hydroxylated monoclinic ZrO2(-111), with 4.5 bridging OH per nm², reaction O-H* + Zr(MeCp)2Me(OMe) → O-Zr(MeCp)2Me* + MeOH (first ligand exchange), 1.33 nm² cell by r2SCAN+rVV10 → Hirshfeld charge of the reacting Zr atom (at the transition state) 0.91 e, highest occupied level of the slab (after the step, with any gaseous product gone, relative to vacuum) -5.40 eV, lowest unoccupied level of the slab (after the step, with any gaseous product gone, relative to vacuum) -1.88 eV, change in the cell's outward dipole (after the step, with any gaseous product gone, from the surface before the step) 0.18 e Å